First-principles data

Calculations on ZrRu$_3$B [Pm$\bar{3}$m] with r2SCAN yield a mean density of states in a window of roughly ±0.2 eV centred on E$_F$ of 0.441 states/eV per atom, an unscreened plasma energy averaged over polarisation directions of 4.548 eV and a directionally averaged resistivity–mean free path product of 13.03 10⁻¹⁶ Ω m². With HSE06, we obtain for MgSc$_2$In [P4/mmm] a mean density of states in a window of roughly ±0.2 eV centred on E$_F$ of 0.465 states/eV per atom. Calculations on Ru$_2$PtAg [Pmmm] with LDA yield a mean density of states in a window of roughly ±0.2 eV centred on E$_F$ of 1.193 states/eV per atom and a mean Fermi speed of 3.271 10⁵ m/s. With r2SCAN+rVV10, we obtain for Ti2NiGa [P4/mmm] (on the lattice of Sc2NiGa) a mean density of states in a window of roughly ±0.2 eV centred on E$_F$ of 0.815 states/eV per atom, a mean Fermi speed of 2.490 10⁵ m/s, a spin polarisation of the electronic states near the Fermi level of 14.24 % and a largest local magnetic moment (spin contribution) of 0.733 μB.